Mo4WAl [C2/m] | optB88-vdW (remark: doubtful: it includes the strain energy of another functional's geometry) | alloy formation enthalpy from the C2/m parent compounds Mo₅Al and W₅Al: -22.17 meV per atom